BaYAgIn (Imm2) was studied in PET-OMAD-S (machine-learned potential), where its average volume per atom equals 29.2 Å³/atom.

perovskite EuCrO$_3$(100) surface (t$_{film}$ = 8.1 Å) was studied in r2SCAN (remark: not the ground state), where its DOS within ~0.2 eV of E$_F$ equals 0.587 states/eV per atom, its spin polarization around the Fermi energy equals 100 % and its largest local spin magnetic moment μ$_{spin}$ equals 6.317 μ_B.